compound  symmetry  system  method  remark  result
Cd2HgO3  R-3m  Au substituting for Cd, 1 in 8  r2SCAN+SOC  doubtful: it includes the strain energy of another functional's geometry  substitutional energy 3.33 eV
CrGe2  Pnma  (001) surface, 4.1 Å film  HSE12  doubtful: it includes the strain energy of another functional's geometry  γ_surf 0.42 J/m2